First-principles data

Task: estimate the HSE06 result for the (100) surface plane of Zn3LaSi in I4mm, #107 (8.3 Å thick layer).
Answer: calculated E_g 0.00 eV